First-principles data

Q: What does RPBE give for a 2D sheet of molybdenum diselenide?
A: The computed band gap is 1.4 eV.

In experiments on unstrained ZnO (zinc blende, F-43m), the band gap is 3.27 eV.
Task: estimate the GW (G₀W₀@LDA) result for ZnO in F-43m (-3% uniaxial strain along [111]).
Answer: computed band gap 2.1 eV